Calculated properties

With r2SCAN, we obtain for Ca3PdIn3Ge2 [P-62m] an average interband ε₂ between 800 and 2500 nm of 24.

With r2SCAN, we obtain for NbNiSn [P6_3/mmc, no. 194] an average interband ε₂ between 800 and 2500 nm of 39.

With r2SCAN, we obtain for VCrNiPt [Pmmm] an average interband ε₂ between 800 and 2500 nm of 39.

With r2SCAN, we obtain for Au5Zn2Al2 [C2/m, no. 12] an average interband ε₂ between 800 and 2500 nm of 52.

With r2SCAN, we obtain for Pt2Cu5Zn [Pbam, no. 55] an average interband ε₂ between 800 and 2500 nm of 37.

With r2SCAN, we obtain for Hf2NbRh5 [Pbam, no. 55] an average interband ε₂ between 800 and 2500 nm of 42.

Calculations on HfFe2P2 [I4/mmm, no. 139] with r2SCAN yield an average interband ε₂ between 800 and 2500 nm of 31.

Calculations on Sr2Ir3As4 [Fmmm, no. 69] with r2SCAN yield an average interband ε₂ between 800 and 2500 nm of 6.2.

With r2SCAN, we obtain for BaNiGa4 [Pmma, no. 51] an average interband ε₂ between 800 and 2500 nm of 30.

With r²SCAN+rVV10, we obtain for La4SbTeSe2 [Imma, no. 74] an average interband ε₂ between 800 and 2500 nm of 9.3.

Calculations on Ba3Te2 [R-3m, no. 166] with r²SCAN+rVV10 yield an average interband ε₂ between 800 and 2500 nm of 4.0.

Calculations on Sc6RuSn2 [P-62m, no. 189] with r2SCAN yield an average interband ε₂ between 800 and 2500 nm of 34.

With r2SCAN, we obtain for Ta5Ga3B [P6_3/mcm, no. 193] an average interband ε₂ between 800 and 2500 nm of 34.

Calculations on Ba4Pt3Zn [Pmm2, no. 25] with r2SCAN yield an average interband ε₂ between 800 and 2500 nm of 15.

Calculations on La4C5 [Pbam, no. 55] with r2SCAN yield an average interband ε₂ between 800 and 2500 nm of 18.

Calculations on Sr2CaAu2 [P4/mbm, no. 127] with r2SCAN yield an average interband ε₂ between 800 and 2500 nm of 38.

Calculations on CaIrSn [P4/nmm, no. 129] with r2SCAN yield an average interband ε₂ between 800 and 2500 nm of 14.

With r2SCAN, we obtain for Sm3Ir2Si2 [Cmcm] an average interband ε₂ between 800 and 2500 nm of 30.

With r2SCAN, we obtain for MgZrGa [I4/mmm, no. 139] an average interband ε₂ between 800 and 2500 nm of 25.

With r2SCAN, we obtain for Ca2MgZn4Ga3 [P-4m2, no. 115] an average interband ε₂ between 800 and 2500 nm of 24.

Calculations on Ta4C2SbP [P-6m2, no. 187] with r2SCAN yield an average interband ε₂ between 800 and 2500 nm of 36.

Calculations on TaNb5Sb2 [P-4m2] with r2SCAN yield an average interband ε₂ between 800 and 2500 nm of 48.

With r2SCAN, we obtain for Pd6PtBi2 [C2/m] an average interband ε₂ between 800 and 2500 nm of 47.

With r2SCAN, we obtain for Zr4In2CP [P-3m1, no. 164] an average interband ε₂ between 800 and 2500 nm of 30.